Ru2Y3Ge4 in #12
functional: PBEsol
elastic Debye temperature: 348.7 K

Hg2SiTe4 in #121
functional: PBEsol
elastic Debye temperature: 141.9 K

NiMoP in #62
functional: PBEsol
elastic Debye temperature: 460.7 K

ordered SnS0.5SeTe0.5 in #44
functional: r²SCAN
elastic Debye temperature: 209.5 K

CuI2Br in #11
functional: r²SCAN
elastic Debye temperature: 135.7 K

MoW4Ta2 in #8
functional: PBEsol
elastic Debye temperature: 349.6 K

ordered Hf0.2Zr0.4Ti0.4N in #71
functional: PBEsol
elastic Debye temperature: 687.1 K

V8Mo4Cr in C2/m
functional: PBEsol
elastic Debye temperature: 380.1 K

Hf2Sc2N3 in #12
functional: PBEsol
elastic Debye temperature: 540.8 K

Pt4NiCo3 in #1
functional: SevenNet-l3i5 (machine-learned potential)
elastic Debye temperature: 283.7 K

Sn7Au2Ni4 in #12
functional: PBEsol
elastic Debye temperature: 268.2 K

Ba6O5F in #12
functional: PBEsol
elastic Debye temperature: 288.0 K

ordered Hf0.75Ti0.25O2 in #71
functional: PBE0
elastic Debye temperature: 533.8 K

MgLi2SiSTe3 in Cm
functional: PBEsol
elastic Debye temperature: 199.0 K

Sn2CaRb2Se4 in #12
functional: PBEsol
elastic Debye temperature: 167.6 K

Ga2InSb3 in #36
functional: MACE-MPA-0 (machine-learned potential)
elastic Debye temperature: 219.6 K

ordered ScSn2.5Ge0.5 in #38
functional: PET-MAD-S 1.6 (machine-learned potential)
elastic Debye temperature: 210.3 K

Na2ScSbSe2S2 in P2/m
functional: r²SCAN
elastic Debye temperature: 325.1 K

SnRu5Sc6 in #71
functional: PBEsol
elastic Debye temperature: 378.1 K

AlSc3O in #47
functional: HSE06
elastic Debye temperature: 457.3 K

Al2Ga2RhRu3Ta4 in #44
functional: r²SCAN
elastic Debye temperature: 318.1 K

Hf2CN4 in P-3m1
functional: optB88-vdW
elastic Debye temperature: 292.1 K

Au4In3SbO8 in R-3m
functional: SevenNet-0 (machine-learned potential)
elastic Debye temperature: 206.9 K

ordered TaPd9In0.5Ga1.5 in #139
functional: MACE-MPA-0 (machine-learned potential)
elastic Debye temperature: 321.7 K

AuIrCa in #74
functional: PBEsol
elastic Debye temperature: 261.6 K

Y3PSb2 in #69
functional: PBEsol
elastic Debye temperature: 304.3 K

MgAg2I4 in I-42m
functional: GFN1-xTB (tight binding)
elastic Debye temperature: 111.5 K

magnesium sulfide (MgS) in #36
functional: r²SCAN
elastic Debye temperature: 377.7 K

MoIr4Rh2Ga in P4/mmm
functional: PET-MAD-S 1.6 (machine-learned potential)
elastic Debye temperature: 409.0 K

Bi2CuKCs4 in #166
functional: PET-OMat-S (machine-learned potential)
elastic Debye temperature: 79.32 K

Sr2Ba2N2FBr in #10
functional: SevenNet-0+D3(BJ) (machine-learned potential)
elastic Debye temperature: 237.2 K

VCoS3 in #11
functional: PBEsol
elastic Debye temperature: 490.5 K